Calculated properties

The (110) surface of ZrAuZn2 (Fm-3m) (4.5 Å film) was studied in r2SCAN+SOC (remark: doubtful), where its D(E) averaged from about 0.2 eV below to about 0.2 eV above EF equals 0.748 states/eV per atom. Within PBEsol, Au4Mo (#87) is found to have a D(E) averaged from about 0.4 eV below to about 0.4 eV above EF of 1.015 states/eV per atom. Within SevenNet-0 (machine-learned potential), Cd4TeSe3 (P-43m) is found to have a mean atomic volume of 31.5 Å³/atom. Within HSE06, an Al(Zn) center (site 1 of 2) in Zn2Cd3MgO6 (#6) (1 out of 4) is found to have a calculated largest energy gap near the Fermi level of 1.308 eV and a calculated E_gap (HOMO-LUMO) of 0.000 eV. Within HSE06, a Va(Ca)⁰ center (site 1 of 3) in MnCa5Se6 (#12) (36-atom supercell) is found to have a calculated largest energy gap near the Fermi level of 1.920 eV, a calculated E_gap (HOMO-LUMO) of 0.000 eV, a M_tot per cell of 13 Bohr magnetons and a largest single-site spin moment (m_max) of 4.596 Bohr magnetons. a Zn2YbAs2(11-20) slab (#164) (4.1 Å thick) was studied in r2SCAN, where its electron affinity (EA) equals 3.06 eV. Within SOGGA, Mn2Pt6Ni (Fmmm) (remark: not the ground state) is found to have a calculated energy gap of 0.00 eV. A Va(Hf)⁰ center in TaZr3Hf3N8 (#166) (30-atom supercell) was studied in r2SCAN+SOC, where its D(E) averaged from about 0.4 eV below to about 0.4 eV above EF equals 0.209 states/eV per atom.